UNpF9 (P422); r²SCAN; V/N 12 A^3/atom
BFO (R3̄); r2SCAN+U; formation energy from the elements -1.5 eV per atom
LiMgNiH₆ (F4̄3m); r²SCAN; density 2.54 g/cm^3; cohesive energy per atom 2.64 eV per atom; DOS at EF 0.19 per eV per atom
Cs₂CrF₄ (P4/mmm); HSE; calculated minimum direct energy gap 4.27 eV; density 3.64 g/cm^3
Bi₂PtO₂S₂ (Immm); HSE; calculated band gap 1.3 eV
U2O5 (R3m); r²SCAN; largest local moment 0.89 Bohr magnetons; magnetization 0.27 T; energy of the lowest non-ferromagnetic order relative to the ferromagnetic state 5 meV per magnetic atom
KNa₅O₃ (R3̄m); r2SCAN+rVV10; density 2.42 g/cm^3; E_hull (compound itself excluded from the hull) 25 meV per atom; cohesive energy per atom 3.01 eV per atom
boric oxide (I4̄2d); r²SCAN; formation energy from the elements -2.5 eV per atom; vs experimental value: B2O3 (amorphous, vitreous): formation enthalpy -1254.5 kJ/mol, or -2.6004 eV/atom (298 K)
tungstic oxide (P31c); r2SCAN+D4; formation energy from the elements -2.3 eV per atom; vs experimental value: WO3 (monoclinic, P21/c): formation enthalpy -842.7 kJ/mol (298 K)
C₂S₄F₂ (P1̄); r2SCAN+D4; V/N 19 A^3/atom
Sr₂InTcO₆ (P4/m); r2SCAN linear response; θCW (linear response) -294 K
CsKSe (P6₃/mmc); HSE; calculated minimum direct energy gap 3.12 eV
RuVO₂F₆ (P2₁); r2SCAN+U; E_hull (compound itself excluded from the hull) 13 meV per atom
monoclinic molybdenum(IV) oxide (P2₁/c), no spin; r2SCAN+U; density 6.45 g/cm^3; DOS at EF 0.137 per eV per atom; vs experimental value: MoO2 (monoclinic (distorted rutile), P21/c): density 6.5 g/cm³
silver bismuth diselenide (P3̄m1), start: r²SCAN; G0W0@r2SCAN; lowest direct QP gap from one-shot GW starting from r2SCAN 1.31 eV; difference between the direct and fundamental band gaps (G0W0 from r2SCAN) 0.54 eV
Ba₂GdTaSe₆ (P2₁/c); GGA-PBE; density 6.12 g/cm^3; E_hull (compound itself excluded from the hull) 40 meV per atom; cohesive energy per atom 4.68 eV per atom